First-principles data

crystal & system & functional & remark & result \\
\hline
a-SiO$_{2}$/($\bar{2}$01) β-Ga$_{2}$O$_{3}$ heterostructure & O atom (bonded to 2 Si at 1.62 Å with an angle of 165°; 5.5 Å from the defect's centre; 4.3 Å into the amorphous SiO2 from the interface) at an O vacancy (charge 0; 1.3 Å into the amorphous SiO2 from the interface) in a stack & HSE06 ΔSCF & atoms' shifts narrowly missed their lab check; one small model of the interface; includes this model's interface dipole & core-level O 1s binding-energy shift relative to the mean line inside the β-Ga$_{2}$O$_{3}$ without the defect 1.34 eV \\
m-ZrO$_{2}$ & $\mathrm{Ta_{Zr}}$–$\mathrm{V_{O}}$ complex, charge -1, on the O site with 4 Zr at 2.15 to 2.27 Å, atom: O with 1 Ta at 2.01 Å and 2 Zr at 2.05 to 2.10 Å, 2.0 Å from the defect & HSE06 ΔSCF on r2SCAN geometries & such values missed their lab check & O 1s XPS chemical shift vs. the equivalent site in the defect-free crystal 0.07 eV; O 1s core-level binding energy shift relative to the average over O sites in the perfect crystal -0.18 eV \\
pristine (101) facet of anatase TiO$_{2}$ & O atom (bonded to C, and to Ti of the surface; one of 2 alike) of intact adsorbed Mo(CO)6, adsorbed at an areal density of 0.86/nm² & r2SCAN ΔSCF on r2SCAN+rVV10 geometries & not checked against measurements & shift in O 1s binding energy from O bonded to C in gaseous hexacarbonylmolybdenum -0.31 eV; initial-state part of the O 1s shift (relative to O bonded to C in gaseous hexacarbonylmolybdenum) 0.75 eV; final-state (screening) part of the O 1s shift (relative to O bonded to C in gaseous hexacarbonylmolybdenum) -1.06 eV \\
Al$_{2}$O$_{3}$ (amorphous) on In$_{2}$O$_{3}$(001) (bixbyite) & O atom (bonded to 2 Al at 1.85 to 2.01 Å and 2 In at 2.24 to 2.37 Å; 1.9 Å from the defect's centre; 0.4 Å into the amorphous Al2O3 from the interface) at an O vacancy (charge +2; 0.1 Å into the amorphous Al2O3 from the interface) in a stack & HSE06 ΔSCF & atoms' shifts narrowly missed their lab check; one small model of the interface; includes a wider rearrangement of the stack; includes this model's interface dipole & core-level O 1s binding-energy shift (relative to the mean line inside the bixbyite In2O3 without the defect) 1.92 eV \\
bare hexagonal La2O3(0001) & surface O atom (bonded to O and 3 La; 1.4 Å below the adsorbate-free surface's top heavy atom) beside reacted SF6 (split into F4S (on La) and 2 × F (on La)), coverage 0.83 per nm² & HSE06 ΔSCF on r2SCAN+rVV10 geometries & its lab check passed, but had no case like this; the substrate's O line converged slowly; other products may be lower; a little less sure, as it converged slowly & O 1s binding energy shift relative to the substrate peak 3.17 eV \\
amorphous ZrO2 on amorphous Al2O3 & O atom (bonded to 4 Al at 1.75 to 2.22 Å; 3.0 Å from the defect's centre; 2.2 Å into the amorphous Al2O3 from the interface) at an O vacancy (charge +2; 3.0 Å into the amorphous Al2O3 from the interface) in a stack & r2SCAN ΔSCF on HSE06 geometries & atoms' shifts narrowly missed their lab check; one small model of the interface; includes a wider rearrangement of the stack & O 1s core-level shift relative to the same atom in the defect-free structure 0.88 eV \\
(101)-oriented α-cristobalite SiO$_{2}$ with surface concentrations of 2.4 × 10¹⁴ OSi(CH3)3/cm² and 2.4 × 10¹⁴ OH/cm² & O atom (in a molecule with no bond to the surface; bonded to C; accepting an H bond from O) of intact adsorbed tBuCOOH, adsorbed at an areal density of 0.61/nm² & PBEsol ΔSCF on r2SCAN+rVV10 geometries & not checked against measurements; one of several forms of this termination; at best metastable, as a reacted form is lower & core-level O 1s binding-energy shift (relative to O bonded to C in gaseous tBuCOOH) -0.96 eV \\
indium zinc oxide (amorphous, 5 In per 1 Zn) & O atom (neighbours Zn at 1.90 Å (which has 4 O), In at 2.14 Å (5 O), In at 2.17 Å (6 O), In at 2.48 Å (7 O); 3.91 Å from the defect) at an O vacancy holding one H (charge -1; as H on metal; the missing O was bonded to 3 In; nearest metals In at 1.9 Å, In at 2.0 Å, In at 3.4 Å, In at 3.5 Å and Zn at 3.5 Å) & HSE06 ΔSCF on r2SCAN geometries & not checked against measurements; a learned potential made the glass; it may ionize in a larger cell; metals trap two of the electrons, and in HSE06 such forms are almost never as stable as charge +1; without the cell's charged background, about 0.2 eV higher per unit of positive charge & O 1s XPS binding energy shift vs. the mean over O atoms in the defect-free film -0.93 eV \\
amorphous In-Ga-Zn-O (In:Ga:Zn = 3:1:1) & O atom (neighbours In at 2.08 Å (which has 5 O), In at 2.20 Å (6 O), In at 2.22 Å (5 O), In at 2.34 Å (5 O); 2.47 Å from the defect) at an O vacancy (charge +2; the missing O was bonded to 3 In and 1 Zn; nearest metals In at 2.2 Å, In at 2.4 Å, Zn at 2.7 Å, In at 2.7 Å and Zn at 2.9 Å) & HSE06 ΔSCF on r2SCAN geometries & not checked against measurements; a learned potential made the glass; without the cell's charged background, about 0.2 eV higher per unit of positive charge & O 1s XPS binding energy shift vs. the mean over O atoms in the defect-free film 0.56 eV \\
amorphous In-Ga-Zn oxide (In:Ga:Zn = 1:4:1) & O atom (of a hydroxyl; neighbours Ga at 1.97 Å (which has 5 O), Ga at 2.08 Å (5 O), Ga at 2.11 Å (5 O); H at 0.990 Å; 0.99 Å from the defect) at interstitial H (charge -1; as a hydroxyl; nearest metals Ga at 2.3 Å, Ga at 2.5 Å, Ga at 2.5 Å, Ga at 2.6 Å and Ga at 2.7 Å) & HSE06 ΔSCF on r2SCAN geometries & a learned potential made the glass; it may ionize in a larger cell; metals trap two of the electrons, and in HSE06 such forms are almost never as stable as charge +1; without the cell's charged background, about 0.2 eV higher per unit of positive charge & O 1s XPS binding energy shift vs. the mean over O atoms in the defect-free film 1.26 eV \\
amorphous In-Ga-Zn-O (In:Ga:Zn = 2:1:2) & O atom (neighbours Ga at 1.90 Å (which has 4 O), Zn at 2.02 Å (4 O), In at 2.13 Å (5 O), In at 2.32 Å (5 O); 1.67 Å from the defect) at an O vacancy (charge +2; the missing O was bonded to 2 In, 1 Ga and 1 Zn; nearest metals Ga at 1.6 Å, Zn at 2.1 Å, In at 2.6 Å, In at 2.8 Å and Zn at 3.4 Å) & r2SCAN ΔSCF & not checked against measurements; a learned potential made the glass; without the cell's charged background, about 0.2 eV higher per unit of positive charge & O 1s XPS binding energy shift vs. the mean over O atoms in the defect-free film 0.45 eV \\
pristine GaAs (110) facet & O atom (in CH3O; bonded to C, and to Ga of the surface) of the adsorbed product of the step MeOH → OMe* + H* (MeOH dissociates at a bond to H), adsorbed at an areal density of 0.74/nm² & r2SCAN ΔSCF on r2SCAN+rVV10 geometries & not checked against measurements; the product may have lower forms & O 1s core-level shift (CLS) with respect to O bonded to H and C in gas-phase MeOH -3.98 eV; initial-state part of the O 1s shift (relative to O bonded to H and C in gaseous MeOH) -0.60 eV; final-state (screening) part of the O 1s shift (relative to O bonded to H and C in gaseous MeOH) -3.38 eV \\
amorphous In-Ga-Zn-O (In:Ga:Zn = 2:1:3) & O atom (of a hydroxyl; neighbours Zn at 2.00 Å (which has 4 O), Zn at 2.04 Å (4 O), In at 2.46 Å (6 O); H at 0.995 Å; 1.0 Å from the defect) at interstitial H (charge +1; as a hydroxyl; nearest metals Zn at 2.5 Å, Zn at 2.5 Å, Zn at 2.6 Å, In at 2.7 Å and In at 3.2 Å) & LAK ΔSCF on r2SCAN geometries & a learned potential made the glass; includes a lasting rearrangement of the glass; without the cell's charged background, about 0.2 eV higher per unit of positive charge & O 1s XPS binding energy shift vs. the mean over O atoms in the defect-free film 1.79 eV \\
bare monoclinic HfO2(001) & O atom (bonded to C and Si; one of 2 alike) of intact adsorbed Si(OEt)4, coverage 0.95 per nm² & PBEsol ΔSCF on r2SCAN+rVV10 geometries & not checked against measurements; the surface is metastable, as it has a lower form; partly dissociated, with a bond stretched by over 18%; at best metastable, as a reacted form is lower & shift in oxygen 1s binding energy from that of oxygen bonded to carbon and silicon in tetraethoxysilane vapour 0.05 eV \\
bare zinc-blende ZnS(110) & O atom (bonded to S and Zn of the surface; O-surface S 1.65 Å, O-surface Zn 1.99 Å) of reacted O3 (split into 3 × O (on S and Zn)), coverage 0.82 per nm² & r2SCAN ΔSCF on r2SCAN+rVV10 geometries & not checked against measurements; other products may be lower & O 1s core-electron binding energy shift (ΔCEBE) relative to O bound to O in an isolated O$_{3}$ molecule -5.20 eV; oxygen 1s binding energy shift excluding final-state relaxation (measured from O bonded to one neighbouring O in O$_{3}$ vapour) -2.20 eV; final-state contribution to the O 1s core-level shift relative to O bonded to O in gas-phase O$_{3}$ -3.00 eV \\
amorphous In-Ga-Zn-O (In:Ga:Zn = 1:2:1) & O atom (neighbours In at 2.14 Å (which has 5 O), In at 2.17 Å (6 O), Zn at 2.18 Å (5 O), In at 2.19 Å (6 O); 2.9 Å from the defect) at an O vacancy holding one H (charge +1; as H on metal; the missing O was bonded to 1 In and 2 Ga; nearest metals Ga at 1.7 Å, In at 2.7 Å, Ga at 2.9 Å, Ga at 3.0 Å and Zn at 3.1 Å) & LAK ΔSCF on r2SCAN geometries & not checked against measurements; a learned potential made the glass; without the cell's charged background, about 0.2 eV higher per unit of positive charge & O 1s XPS binding energy shift vs. the mean over O atoms in the defect-free film -0.93 eV \\
adsorbate-free Ru(0001) & O atom (bonded to C and Hf) of intact adsorbed Hf(OtBu)4, adsorbed at an areal density of 0.63/nm² & r2SCAN ΔSCF on r2SCAN+rVV10 geometries & not checked against measurements & core-level O 1s binding-energy shift (relative to O bonded to C and Hf in gaseous Hf(OtBu)4, after adding the adsorbate-free surface's work function) -0.27 eV; initial-state part of the O 1s shift (relative to O bonded to C and Hf in gaseous Hf(OtBu)4, after adding the adsorbate-free surface's work function) 1.47 eV; final-state (screening) part of the O 1s shift (relative to O bonded to C and Hf in gaseous Hf(OtBu)4, after adding the adsorbate-free surface's work function) -1.74 eV \\
amorphous In-Ga-Zn oxide (In:Ga:Zn = 1:3:6) & O atom (of a hydroxyl; neighbours Zn at 1.95 Å (which has 4 O), Zn at 2.02 Å (4 O), Zn at 2.30 Å (5 O); H at 0.974 Å; 0.97 Å from the defect) at interstitial H (charge -1; as a hydroxyl; nearest metals Zn at 2.6 Å, Zn at 2.6 Å, Zn at 2.6 Å, Ga at 2.7 Å and Zn at 2.7 Å) & HSE06 ΔSCF on r2SCAN geometries & a learned potential made the glass; metals trap two of the electrons, and in HSE06 such forms are almost never as stable as charge +1; includes a lasting rearrangement of the glass; without the cell's charged background, about 0.2 eV higher per unit of positive charge & O 1s XPS binding energy shift vs. the mean over O atoms in the defect-free film 0.81 eV \\
bare Ge(100) slab with p(2×2) dimer buckling & O atom (bonded to C and Al, and to Ge of the surface) of intact adsorbed AlMe2(OiPr), adsorbed at an areal density of 0.78/nm² & HSE06 ΔSCF on r2SCAN+rVV10 geometries & not checked against measurements & O 1s XPS chemical shift vs. the O atom bonded to C and Al in gas-phase dimethylaluminium isopropoxide (DMAI) -0.13 eV \\
amorphous HfO2 on amorphous InGaZn4O7 & O atom (bonded to 1 H at 0.98 Å, 2 Zn at 1.96 to 2.05 Å and 1 Hf at 2.31 Å; bonded to the added H; 0.8 Å into the amorphous InGaZn4O7 from the interface) at an O vacancy with added 2 H (charge +4; 0.5 Å into the amorphous InGaZn4O7 from the interface) in a stack & PBEsol ΔSCF on HSE06 geometries & atoms' shifts narrowly missed their lab check; one small model of the interface; includes a wider rearrangement of the stack; an unsure alignment; atoms move off their sites; the passivant doesn't stay bonded at the defect; the defect has rebonded away from its first site & O 1s core-level shift relative to the same atom in the defect-free structure 2.27 eV; initial-state part of the defect-induced O 1s BE shift (same atom, with vs. without the defect) 1.68 eV; final-state contribution to the O 1s core-level shift relative to the same atom without the defect 0.59 eV \\
indium zinc oxide (amorphous, 2 In per 1 Zn) & O atom (of a hydroxyl; neighbours In at 2.14 Å (which has 5 O), In at 2.24 Å (6 O); H at 0.992 Å; 0.99 Å from the defect) at two interstitial H from a split H2 (charge 0; as one H on metal and a hydroxyl; the metals nearest to either H are Zn at 1.6 Å, Zn at 1.7 Å, In at 2.6 Å, Zn at 2.6 Å and In at 2.6 Å) & r2SCAN ΔSCF & a learned potential made the glass & O 1s XPS binding energy shift vs. the mean over O atoms in the defect-free film 1.17 eV \\
HfO2/SiO2 on Si(110) & O atom (bonded to 2 Si at 1.62 to 1.65 Å with an angle of 140°; 4.4 Å from the defect's centre; 0.6 Å into the amorphous SiO2 from the Si/SiO2 interface at the channel's lower face) at interstitial H (charge -1; 0.6 Å into the amorphous SiO2 from the SiO2/HfO2 interface nearest the channel's lower face) in a stack & r2SCAN ΔSCF on HSE06 geometries & atoms' shifts narrowly missed their lab check; one small model of the interface & O 1s core-level shift relative to the mean binding energy inside the defect-free amorphous SiO$_{2}$ on the channel's upper face -0.95 eV \\
β-Ga$_{2}$O$_{3}$ & $\mathrm{Ca_{Ga}}$–$\mathrm{Ga_{i}}$ complex, charge +2, on the Ga site with 4 O at 1.84 to 1.87 Å and the Ga site with 6 O at 1.94 to 2.07 Å, atom: O with 4 Ga at 1.88 to 2.22 Å and 1 Ca at 2.59 Å, 1.8 Å from the defect & PBEsol ΔSCF on r2SCAN geometries & such values missed their lab check & O 1s XPS chemical shift vs. the equivalent site in the defect-free crystal 1.21 eV; O 1s core-level binding energy shift relative to the average over O sites in the perfect crystal 1.32 eV \\
SiO$_{2}$/4H-SiC stack with (0001) and (000-1) interfaces & O atom (bonded to 2 Si at 1.63 to 1.66 Å with an angle of 164°; 3.5 Å from the defect's centre; 1.0 Å into the amorphous SiO2 from the interface at the Si face (0001) of 4H-SiC) at an O vacancy with added F (charge 0; spin moment 1 μB; 1.0 Å into the amorphous SiO2 from the interface at the Si face (0001) of 4H-SiC) in a stack & PBEsol ΔSCF on HSE06 geometries & atoms' shifts narrowly missed their lab check; one small model of the interface; the mean of any spin-split line & O 1s core-level shift relative to the same atom in the defect-free structure 0.04 eV \\